DFT results

Within DFT (PBEsol), BaAl₂Ga₂ in No. 35 (2/2 SL) is found to have a theoretical density of 4.939 g/cc, a mean NN distance of 2.796 angstrom, a unit cell dimension a of 6.355 angstrom, a b of 10.94 angstrom, a lattice parameter c of 6.395 angstrom and an average distance between Al and its 4 nearest neighbours of 2.673 angstrom.
Within DFT (PBEsol), MgCdZn₂O₄ in No. 156 (2/2 SL) is found to have a theoretical density of 5.345 g/cc, a mean NN distance of 1.991 angstrom, a unit cell dimension a of 3.316 angstrom, a lattice parameter c of 21.63 angstrom, an average distance between Cd and its 4 nearest neighbours of 2.163 angstrom and an average distance between Mg and its 4 nearest neighbours of 1.988 angstrom.
TiVCo₄Sn₂ in No. 129 (2/2 SL) was studied in DFT (PBEsol), where its theoretical density equals 8.930 g/cc, its mean NN distance equals 2.580 angstrom, its unit cell dimension a equals 4.222 angstrom, its lattice parameter c equals 11.94 angstrom, its average distance between Ti and its 8 nearest neighbours equals 2.595 angstrom and its average distance between V and its 8 nearest neighbours equals 2.575 angstrom.
SrCaN in No. 10 (1/1 SL) was studied in r2SCAN meta-GGA, where its theoretical density equals 2.907 g/cc, its mean NN distance equals 2.478 angstrom, its unit cell dimension a equals 6.429 angstrom, its b equals 3.720 angstrom, its lattice parameter c equals 6.964 angstrom and its interaxial angle β in the conventional cell equals 103.6 deg.
PdBrCl in No. 166 (4/4 SL) was studied in rev-vdW-DF2, where its theoretical density equals 5.465 g/cc, its mean NN distance equals 2.585 angstrom, its unit cell dimension a equals 3.758 angstrom, its lattice parameter c equals 66.13 angstrom, its average distance between Br and its 3 nearest neighbours equals 2.641 angstrom and its average distance between Cl and its 3 nearest neighbours equals 2.533 angstrom.
ordered KBr₀.₅I₀.₅ in No. 12 was studied in DFT-LDA, where its theoretical density equals 3.321 g/cc, its mean NN distance equals 3.246 angstrom, its unit cell dimension a equals 15.41 angstrom, its b equals 4.652 angstrom, its lattice parameter c equals 8.081 angstrom and its interaxial angle β in the conventional cell equals 100.1 deg.
V6NiSi in Pm-3 (1 + 1 superlattice) was studied in DFT (PBEsol), where its theoretical density equals 6.505 g/cc, its mean NN distance equals 2.378 angstrom, its unit cell dimension a equals 4.644 angstrom, its average distance between Ni and its 12 nearest neighbours equals 2.592 angstrom and its average distance between Si and its 12 nearest neighbours equals 2.600 angstrom.
ScGaAl2O6 in Cm (2 + 2 superlattice) was studied in DFT (PBEsol), where its theoretical density equals 4.336 g/cc, its mean NN distance equals 1.864 angstrom, its unit cell dimension a equals 11.47 angstrom, its b equals 3.007 angstrom, its lattice parameter c equals 12.21 angstrom and its interaxial angle β in the conventional cell equals 105.8 deg.
In₂Al₄As₄BiP in No. 156 (2/2 SL) was studied in r2SCAN meta-GGA, where its theoretical density equals 4.755 g/cc, its mean NN distance equals 2.502 angstrom, its unit cell dimension a equals 4.141 angstrom, its lattice parameter c equals 41.26 angstrom, its average distance between P and its 4 nearest neighbours equals 2.500 angstrom and its average distance between Bi and its 4 nearest neighbours equals 2.769 angstrom.
Within DFT (PBE), TaAsP in No. 59 (2/2 SL) is found to have a theoretical density of 10.08 g/cc, a mean NN distance of 2.673 angstrom, a unit cell dimension a of 3.330 angstrom, a b of 8.282 angstrom, a lattice parameter c of 6.851 angstrom and an average distance between As and its 10 nearest neighbours of 2.805 angstrom.
ordered Ta₀.₂₅Nb₀.₇₅C in No. 25 was studied in DFT (PBE), where its theoretical density equals 9.382 g/cc, its mean NN distance equals 2.239 angstrom, its unit cell dimension a equals 3.112 angstrom, its b equals 5.355 angstrom, its lattice parameter c equals 5.392 angstrom and its average distance between C and its 6 nearest neighbours equals 2.241 angstrom.
CdZnSeS in No. 156 was studied in DFT (PBEsol), where its theoretical density equals 5.129 g/cc, its mean NN distance equals 2.438 angstrom, its unit cell dimension a equals 4.009 angstrom, its lattice parameter c equals 6.716 angstrom and its average distance between S and its 4 nearest neighbours equals 2.430 angstrom.
Mn₂FePdNi₄ in No. 115 (2/2 SL) was studied in DFT (PBEsol), where its theoretical density equals 9.049 g/cc, its mean NN distance equals 2.512 angstrom, its unit cell dimension a equals 3.575 angstrom, its lattice parameter c equals 14.56 angstrom, its average distance between Fe and its 12 nearest neighbours equals 2.524 angstrom and its average distance between Pd and its 12 nearest neighbours equals 2.563 angstrom.
NiVPt in No. 123 (2/2 SL) was studied in DFT (PBEsol), where its theoretical density equals 11.62 g/cc, its mean NN distance equals 2.384 angstrom, its unit cell dimension a equals 3.979 angstrom, its lattice parameter c equals 11.00 angstrom, its average distance between Pt and its 4 nearest neighbours equals 2.488 angstrom and its average distance between V and its 4 nearest neighbours equals 2.355 angstrom.
Cs₄LiAgBi₂ in No. 38 (2/2 SL) was studied in DFT (PBE), where its theoretical density equals 4.765 g/cc, its mean NN distance equals 3.396 angstrom, its unit cell dimension a equals 14.00 angstrom, its b equals 11.95 angstrom, its lattice parameter c equals 8.866 angstrom and its average distance between Ag and its 2 nearest neighbours equals 2.814 angstrom.
NbSiC2 in P63mc was studied in DFT (PBEsol), where its theoretical density equals 4.944 g/cc, its mean NN distance equals 1.954 angstrom, its unit cell dimension a equals 3.202 angstrom, its lattice parameter c equals 10.97 angstrom and its average distance between Nb and its 4 nearest neighbours equals 2.074 angstrom.
Within DFT (PBEsol), AgAu in No. 123 (1/1 SL) is found to have a theoretical density of 15.10 g/cc, a mean NN distance of 2.853 angstrom, a unit cell dimension a of 2.853 angstrom, a lattice parameter c of 4.119 angstrom, an average distance between Au and its 12 nearest neighbours of 2.873 angstrom and an average distance between Ag and its 12 nearest neighbours of 2.873 angstrom.
Within DFT (PBEsol), Pb₄GeCSn₂ in No. 115 (1/1 SL) is found to have a theoretical density of 7.711 g/cc, a mean NN distance of 2.650 angstrom, a unit cell dimension a of 4.322 angstrom, a lattice parameter c of 13.27 angstrom, an average distance between Ge and its 4 nearest neighbours of 2.721 angstrom and an average distance between C and its 4 nearest neighbours of 2.440 angstrom.
NbWCN in Pmm2 was studied in r2SCAN meta-GGA, where its theoretical density equals 11.78 g/cc, its mean NN distance equals 2.209 angstrom, its unit cell dimension a equals 2.855 angstrom, its b equals 2.937 angstrom, its lattice parameter c equals 10.18 angstrom and its average distance between Nb and its 6 nearest neighbours equals 2.227 angstrom.
AlInGaSb₃ in No. 115 (1/1 SL) was studied in DFT (PBE), where its theoretical density equals 4.961 g/cc, its mean NN distance equals 2.733 angstrom, its unit cell dimension a equals 4.498 angstrom, its lattice parameter c equals 19.09 angstrom, its average distance between In and its 4 nearest neighbours equals 2.840 angstrom and its average distance between Al and its 4 nearest neighbours equals 2.713 angstrom.
CoPdNi₂Ge₂Si₂ in No. 6 (2/2 SL) was studied in DFT (PBEsol), where its theoretical density equals 7.714 g/cc, its mean NN distance equals 2.316 angstrom, its unit cell dimension a equals 5.860 angstrom, its b equals 3.331 angstrom, its lattice parameter c equals 10.68 angstrom and its interaxial angle β in the conventional cell equals 90.20 deg.
Zn2SeS in P3m1 (2 + 2 superlattice) was studied in DFT (PBE), where its theoretical density equals 4.590 g/cc, its mean NN distance equals 2.399 angstrom, its unit cell dimension a equals 3.951 angstrom, its lattice parameter c equals 12.94 angstrom, its average distance between S and its 4 nearest neighbours equals 2.388 angstrom and its average distance between Se and its 4 nearest neighbours equals 2.458 angstrom.
Mn2Fe2Pt2CoNi in Pm (1 + 1 superlattice) was studied in DFT (PBEsol), where its theoretical density equals 12.04 g/cc, its mean NN distance equals 2.494 angstrom, its unit cell dimension a equals 4.613 angstrom, its b equals 2.656 angstrom, its lattice parameter c equals 8.354 angstrom and its interaxial angle β in the conventional cell equals 100.5 deg.
Within DFT (PBE), AlN (aluminum nitride) is found to have a theoretical density of 3.201 g/cc, a mean NN distance of 1.902 angstrom, a unit cell dimension a of 3.129 angstrom, a lattice parameter c of 5.016 angstrom and an average distance between Al and its 4 nearest neighbours of 1.905 angstrom. Experiment gives it a density of 3.26 g/cm³ (hexagonal, theoretical) and a = 3.112, c = 4.98 Å.
PdIr in No. 187 (3/3 SL) was studied in DFT (PBE), where its theoretical density equals 16.60 g/cc, its mean NN distance equals 2.732 angstrom, its unit cell dimension a equals 2.765 angstrom, its lattice parameter c equals 13.54 angstrom, its average distance between Ir and its 12 nearest neighbours equals 2.744 angstrom and its average distance between Pd and its 12 nearest neighbours equals 2.785 angstrom.
Within DFT (PBE), In₂AlGaP₂As₂ in No. 6 (3/3 SL) is found to have a theoretical density of 4.468 g/cc, a mean NN distance of 2.468 angstrom, a unit cell dimension a of 7.157 angstrom, a b of 12.40 angstrom, a lattice parameter c of 7.165 angstrom and an interaxial angle β in the conventional cell of 109.3 deg.
KTlOSe in No. 25 was studied in DFT (PBEsol), where its theoretical density equals 5.199 g/cc, its mean NN distance equals 2.413 angstrom, its unit cell dimension a equals 3.655 angstrom, its b equals 4.303 angstrom, its lattice parameter c equals 6.873 angstrom and its average distance between Tl and its 2 nearest neighbours equals 2.215 angstrom.
AlGaAs2 in P3m1 (2 + 2 superlattice) was studied in DFT (PBEsol), where its theoretical density equals 4.489 g/cc, its mean NN distance equals 2.453 angstrom, its unit cell dimension a equals 4.000 angstrom, its lattice parameter c equals 13.16 angstrom, its average distance between Ga and its 4 nearest neighbours equals 2.455 angstrom and its average distance between Al and its 4 nearest neighbours equals 2.456 angstrom.
Within DFT (PBEsol), PtPdGeSi in Pm is found to have a theoretical density of 10.85 g/cc, a mean NN distance of 2.445 angstrom, a unit cell dimension a of 5.637 angstrom, a b of 3.579 angstrom, a lattice parameter c of 6.103 angstrom and an interaxial angle β in the conventional cell of 90.13 deg.
Ga3AlN2SbP in Cm (1 + 1 superlattice) was studied in DFT (PBEsol), where its theoretical density equals 5.016 g/cc, its mean NN distance equals 2.066 angstrom, its unit cell dimension a equals 13.18 angstrom, its b equals 3.405 angstrom, its lattice parameter c equals 6.393 angstrom and its interaxial angle β in the conventional cell equals 105.9 deg.
Within DFT (PBEsol), PbSi₂Ge₃ in No. 44 is found to have a theoretical density of 5.507 g/cc, a mean NN distance of 2.448 angstrom, a unit cell dimension a of 4.069 angstrom, a b of 12.25 angstrom, a lattice parameter c of 5.825 angstrom and an average distance between Pb and its 4 nearest neighbours of 2.689 angstrom.
Al₂VSbO₈ in No. 156 (2/2 SL) was studied in DFT (PBE), where its theoretical density equals 2.156 g/cc, its mean NN distance equals 1.738 angstrom, its unit cell dimension a equals 5.785 angstrom, its lattice parameter c equals 18.85 angstrom, its average distance between V and its 4 nearest neighbours equals 1.721 angstrom and its average distance between Sb and its 4 nearest neighbours equals 1.853 angstrom.